Task: estimate the PET-OMat-S+D3(BJ) (machine-learned potential) result for BiSb5Se3Te6 in Cm, No. 8.
Answer: shear modulus (Hill average) 15.82 GPa, Young's modulus (Hill average) 39.64 GPa and Poisson's ratio (Hill average) 0.253

Q: What does PET-OMat-S (machine-learned potential) give for WMoGe2Si2 in C2/m, No. 12?
A: The shear modulus (Hill average) is 139.0 GPa and the Young's modulus (Hill average) is 332.4 GPa.

Task: estimate the PET-MAD-S 1.6 (machine-learned potential) result for Sr2PbAl3Ge3H3 in R3, No. 146.
Answer: shear modulus (Hill average) 30.88 GPa, Young's modulus (Hill average) 75.57 GPa, highest zone-centre vibration of the computed cell 1367 cm⁻¹, Poisson's ratio (Hill average) 0.224, longitudinal speed of sound in a polycrystal 4.245 km/s and transverse speed of sound in a polycrystal 2.533 km/s

Q: What does SevenNet-l3i5 (machine-learned potential) give for Ca2MgPtPd in Imm2, No. 44?
A: The shear modulus (Hill average) is 23.33 GPa and the Young's modulus (Hill average) is 62.55 GPa.

Q: What does EAM (force field) give for Ni4Fe3Pt in I4/mmm?
A: The shear modulus (Hill average) is 57.13 GPa, the Young's modulus (Hill average) is 154.4 GPa, the highest zone-centre vibration of the computed cell is 304.3 cm⁻¹, the energy of mixing from NiFe and NiPt in the P4/mmm structure is -47.85 meV/atom, the Poisson's ratio (Hill average) is 0.352 and the longitudinal speed of sound in a polycrystal is 4.756 km/s.

Q: What does PET-OMat-S (machine-learned potential) give for TiIrSi2 in P21/m, No. 11?
A: The shear modulus (Hill average) is 53.06 GPa, the Young's modulus (Hill average) is 143.8 GPa, the Poisson's ratio (Hill average) is 0.355, the longitudinal speed of sound in a polycrystal is 5.256 km/s, the transverse speed of sound in a polycrystal is 2.493 km/s and the elastic Debye temperature is 343.2 K.

Task: estimate the EAM (force field) result for Ti3Cu2Al in Pmmn, No. 59 (remark: doubtful: it relaxed to a cell whose proportions differ from the given one's by over 8%).
Answer: shear modulus (Hill average) 30.08 GPa, Young's modulus (Hill average) 80.40 GPa, Poisson's ratio (Hill average) 0.337, longitudinal speed of sound in a polycrystal 4.812 km/s, transverse speed of sound in a polycrystal 2.388 km/s and elastic Debye temperature 319.2 K

Q: What does MACE-MPA-0 (machine-learned potential) give for ordered Ta0.5Nb0.5As2 in Cm, No. 8?
A: The shear modulus (Hill average) is 79.66 GPa, the Young's modulus (Hill average) is 201.7 GPa, the Poisson's ratio (Hill average) is 0.266, the longitudinal speed of sound in a polycrystal is 5.344 km/s, the transverse speed of sound in a polycrystal is 3.018 km/s and the elastic Debye temperature is 380.3 K.

Task: estimate the SevenNet-l3i5 (machine-learned potential) result for MgCd3SSe3 in R3m, No. 160.
Answer: shear modulus (Hill average) 15.79 GPa, Young's modulus (Hill average) 42.57 GPa, elastic constant C11 72.46 GPa, elastic constant C12 36.35 GPa, elastic constant C13 31.83 GPa and elastic constant C33 75.22 GPa

Q: What does DFT-PBE give for In4PAs2Sb in Pmm2, No. 25 (remark: doubtful)?
A: The shear modulus (Hill average) is 24.54 GPa, the Young's modulus (Hill average) is 62.68 GPa, the Poisson's ratio (Hill average) is 0.277, the Vickers hardness (empirical estimate) is 3.705 GPa, the longitudinal speed of sound in a polycrystal is 3.912 km/s and the transverse speed of sound in a polycrystal is 2.171 km/s.

Q: What does PET-OMAD-S (machine-learned potential) give for ordered CuSe1.5S0.5 in Pm, No. 6?
A: The shear modulus (Hill average) is 22.95 GPa, the Young's modulus (Hill average) is 62.79 GPa, the highest zone-centre vibration of the computed cell is 355.3 cm⁻¹ and the energy of mixing from CuS2 and CuSe2 in the Pnnm structure is 14.09 meV/atom.

Task: estimate the PET-OMat-S (machine-learned potential) result for MgCdTeSe in I212121, No. 24.
Answer: shear modulus (Hill average) 14.16 GPa, Young's modulus (Hill average) 37.87 GPa, highest zone-centre vibration of the computed cell 258.0 cm⁻¹, energy of mixing from MgCdTe2 and MgCdSe2 in the I-42d structure 14.11 meV/atom, Poisson's ratio (Hill average) 0.337 and longitudinal speed of sound in a polycrystal 3.582 km/s